First-principles data

- ordered HfSi0.5Ge0.5O4 (Cm): DFT (r2SCAN) (remark: doubtful: it includes the strain energy of another functional's geometry) excess enthalpy over a mechanical mixture of Ima2 HfSiO4 and Ima2 HfGeO4 0.827 meV/atom